Si$_{7}$C$_{5}$Ge$_{2}$ (R3m, #160), at 2 GPa; GFN1-xTB (tight binding); DOS within ~0.4 eV of E$_{F}$: 0.289 states/eV per atom
RbPbBi (P6$_{3}$mc, #186); rSCAN (remark: doubtful: it includes the strain energy of another functional's geometry); ΔH$_{f}$: -0.36 eV per atom
Co2CuAl3 (P4/mmm), +1.5% biaxial strain in the (100) plane; BEEF-vdW; cell volume per atom: 12.4 A^3/atom
CaRh$_{3}$Ge$_{2}$ (P6/mmm, #191); AM05; calculated band gap E$_{g}$: 0.00 eV
Sr3Pd3Ga2Sn (Imm2); r2SCAN+SOC (remark: doubtful: it includes the strain energy of another functional's geometry); ΔH$_{f}$: -0.66 eV per atom
Rb$_{2}$PbTe$_{2}$ (Ibam, #72); GGA-PBEsol; average electron effective mass: 0.88 mₑ
Sc$_{2}$TiO$_{5}$ (Cmcm, #63), +2.4% biaxial strain in (001), no Poisson relaxation; r²SCAN; nearest-neighbor distance averaged over all atoms: 2.011 Å; d$_{min}$(Sc–first shell): 2.093 Å; distance from Sc to its farthest first-shell neighbor: 2.255 Å
Sr$_{2}$Pt$_{6}$Si (C2/m, #12); GGA-PBEsol; cell volume per atom: 18.2 A^3/atom
CaZnSi (P63/mmc); r²SCAN; DOS within ~0.2 eV of E$_{F}$: 0.203 states/eV per atom
Zr$_{2}$Ir$_{2}$Al$_{3}$Ga (Cm, #8), (010) biaxial strain, ε = +1%; PET-OMat-S (machine-learned potential); E$_{strained}$ − E$_{unstrained}$: 1.888 meV atom⁻¹; mean biaxial stress (tension positive): 1.775 GPa
ThCr2Si2-type BaPd$_{2}$As$_{2}$ (I4/mmm, #139); GGA-PBEsol (remark: without LO-TO splitting); ω$_{max}$(Γ): 181 cm^-1
V4W (I4/m); HSE; elastic stiffness coefficient c$_{33}$: 356.7 GPa; elastic stiffness coefficient c$_{44}$: 14.82 GPa; Poisson's ratio ν$_{H}$ in the Hill approximation: 0.429; longitudinal wave velocity of the polycrystalline aggregate: 5.372 km/s; isotropic aggregate V$_{S}$: 1.889 km/s; Debye temperature from elastic constants: 267.9 K